tetragonal Sc6Ni3Bi4 (space group P-4m2, no. 115)
functional: r2SCAN+rVV10
enthalpy of formation: -0.61 eV atom⁻¹

cubic Si(110)/orthorhombic Bi2SiO5(100) heterointerface, fit 4
functional: r2SCAN+rVV10 with HSE06 band edges
VBO (Si − Bi2SiO5): 2.21 eV
CBO (Si − Bi2SiO5): -0.410 eV

Pnma NiGe(101) on P42/mnm GeO2(110)
functional: r2SCAN+rVV10 with HSE06 band edges
remark: this method failed a lab check: a barrier's change between two metals on one substrate
barrier height ΦBn: 0.899 eV
barrier height ΦBp: 2.85 eV

Im-3m Cs(100) on Fm-3m CaS(100)
functional: r2SCAN+rVV10
remark: this method failed a lab check: work of separation
ideal work of separation (W_sep): 0.155 J/m2

film of cubic Fe(100) on cubic KBr(100)
functional: r2SCAN+rVV10
remark: this method failed a lab check: work of separation
ideal work of separation (W_sep): 0.382 J/m2

cubic CaSe(100)/orthorhombic RuSb2(101) heterointerface
functional: r2SCAN+rVV10 with HSE06 band edges
VBO (CaSe − RuSb2): -1.51 eV
CBO (CaSe − RuSb2): 0.813 eV

film of tetragonal WSi2(001) on cubic SrS(100)
functional: r2SCAN+rVV10
remark: this method failed a lab check: work of separation
ideal work of separation (W_sep): 0.771 J/m2

film of bcc W(110) on cubic RhSi(100), fit 3
functional: r2SCAN+rVV10
ideal work of separation (W_sep): 4.25 J/m2
shortest film–substrate distance: 2.53 Å
contact potential across the interface: 0.252 eV

film of hexagonal BN(0001) on cubic SiGe(110), fit 2
functional: r2SCAN+rVV10
ideal work of separation (W_sep): 0.268 J/m2
shortest film–substrate distance: 3.44 Å
interfacial dipole: -0.336 eV

monoclinic ordered In0.8Ga0.2N (space group P21, no. 4), (10-1)-oriented surface
functional: r²SCAN
γ_surf: 1.58 J/m2

film of orthorhombic TiGe2(111) on c-BN(110), fit 3
functional: r2SCAN+rVV10
shortest film–substrate distance: 3.07 Å
interfacial dipole: 0.0413 eV

InxGa1−xAs (x = 0.5)/In0.3125Al0.25Ga0.4375As0.8125Sb0.1875 heterojunction, coherently strained to (001)-oriented InP
functional: HSE06 with spin–orbit coupling
CBO (In0.3125Al0.25Ga0.4375As0.8125Sb0.1875 − In0.5Ga0.5As): 0.344 eV
VBO (In0.5Ga0.5As − In0.3125Al0.25Ga0.4375As0.8125Sb0.1875): -0.0746 eV
theoretical band gap Eg of In0.5Ga0.5As: 0.652 eV
theoretical band gap Eg of In0.3125Al0.25Ga0.4375As0.8125Sb0.1875: 0.921 eV

PtTeS on MoSeTe
functional: r2SCAN+rVV10 with HSE06 band edges
remark: unreliable, as it has next to no gap
CBO (PtTeS − MoSeTe): -1.48 eV

cubic TaIr6Ga (space group Fm-3m, no. 225), (110)-oriented surface
functional: r²SCAN
γ_surf: 2.73 J/m2

Mo(110) coating on Sc2Si2O7(110) (thortveitite type)
functional: r2SCAN+rVV10
interlayer distance at the interface: 1.88 Å

monoclinic HfO2(11-1)/wurtz-stannite AgCd2GaS4(100) heterointerface, fit 2
functional: r2SCAN+rVV10 with HSE06 band edges
VBO (HfO2 − AgCd2GaS4): -1.95 eV
CBO (HfO2 − AgCd2GaS4): 1.49 eV

cubic Ti3TaN (space group Pm-3m, no. 221)
functional: r²SCAN
net magnetic moment μ: 0.00 μB per atom

film of cubic BaF2(111) on hexagonal WSe2(0001)
functional: r2SCAN+rVV10
ideal work of separation (W_sep): 0.269 J/m2
shortest film–substrate distance: 3.03 Å
interfacial dipole: 1.04e-05 eV

tetragonal ZrTe (space group I41md, no. 109), (110)-oriented surface
functional: r²SCAN
vacuum work function: 3.42 eV

trigonal NiCuAl3 (space group P3m1, no. 156)
functional: r²SCAN
volume per atom: 14.0 Å3/atom

hexagonal WC(10-10)/orthorhombic PtO2(110)
functional: r2SCAN+rVV10 with HSE06 band edges
remark: this method failed a lab check: a barrier's change between two metals on one substrate
barrier height ΦBn: 1.07 eV
barrier height ΦBp: 1.05 eV

film of L21 Co2FeAl(111) on fluorite CaF2(111)
functional: r2SCAN+rVV10
shortest film–substrate distance: 1.91 Å
interfacial dipole: 1.83 eV

Fd-3m Pd13Te3(100) on Fm-3m MgO(100)
functional: r2SCAN+rVV10
remark: this method failed a lab check: work of separation
ideal work of separation (W_sep): 0.867 J/m2

cubic SrCl2(111)/trigonal Er2O2Se(0001) heterointerface
functional: r2SCAN+rVV10 with HSE06 band edges
remark: 4f levels left out
VBO (SrCl2 − Er2O2Se): -3.14 eV
CBO (SrCl2 − Er2O2Se): 0.535 eV